- Hf3GaN [Cmcm]: Eliashberg theory (on r2SCAN's linear response, with PBEsol's spin-orbit correction) electronic heat capacity coefficient calculated with r2SCAN, after any correction for spin-orbit interaction 8.31 mJ/(mol K²), anisotropic Migdal–Eliashberg critical temperature Tc (r²SCAN, SOC-corrected where applicable) 0.7 K, r2SCAN electron-phonon coupling constant λ including any spin-orbit correction 0.43, r2SCAN-based isotropic Migdal–Eliashberg critical temperature corrected for spin-orbit interaction where applicable 0.6 K, clean-limit London penetration depth (r2SCAN, with any spin-orbit correction) 59 nm, intrinsic coherence length ξ0 (r²SCAN, SOC-corrected where applicable) 769 nm
- rhombohedral Sc₄ZrN₄ [R3̄m, No. 166], spin-orbit: if heavy: r2SCAN with the coupling to phonons electronic heat capacity coefficient calculated with r2SCAN, after any correction for spin-orbit interaction 11.39 mJ/(mol K²)